Computed values

crystal & space group & case & method & remark & result \\
\hline
Ti3MoGe2 & P2/m & - & N12 & - & mean atomic volume 15 Å³/atom \\
V4MgC2Sb & P-6m2 & - & r2SCAN meta-GGA & - & room-temperature resistivity 73 micro-ohm cm \\
ordered SbP0.5As1.5Al & R3m & - & r2SCAN meta-GGA & - & formation energy -0.1 eV atom⁻¹ \\
Rb2TlSbO4 & Imm2 & using the Rb2TlPO4 cell parameters & PBEsol0 & - & computed smallest valence-to-conduction band gap at the same k-point 4.709 eV \\
Be2CdZn2S5 & R3m & pressure: 8 GPa & r2SCAN meta-GGA & - & cell length a 3.595 Å; lattice parameter c 45.49 Å; D_calc 4.125 g cm⁻³; average nearest-neighbour interatomic distance 2.159 Å; d_min(Be–first shell) 2.026 Å; longest Be–neighbour distance in the first coordination sphere 2.160 Å \\
ordered BaSe0.5Te0.5 & P4/mmm & - & r2SCAN meta-GGA & - & formation energy -2.2 eV atom⁻¹ \\
GeSb2Te4 & R3m & -1% biaxial strain in the (0001) plane & r2SCAN+rVV10 & - & mean atomic volume 31 Å³/atom \\
Sr2GeSe3 & P-3m1 & - & DFT (PBEsol) & doubtful & orientationally averaged effective hole mass (harmonic average) 0.922 m_e \\
ordered Ba0.25Sr0.75AgIn & Pm & - & DFT (PBEsol) & - & min. optical phonon freq. at Γ (imag. as negative) 40.79 cm⁻¹ \\
NaClF2 & C2/m & - & r2SCAN meta-GGA & - & min. optical phonon freq. at Γ (imag. as negative) 143.8 cm⁻¹; ⟨ε∞⟩ 2.304; polarization-averaged long-wavelength refractive index 1.518 \\
ScAlN2 & R3m & +3% biaxial strain in the (0001) plane, other dimensions held & GLLB-SC & - & computed energy gap 5.2 eV \\
Ac2SeSBr2 & P-4m2 & - & r2SCAN meta-GGA & - & ⟨ε∞⟩ 4.560; polarization-averaged long-wavelength refractive index 2.135; birefringence Δn (ne − no) -0.103 \\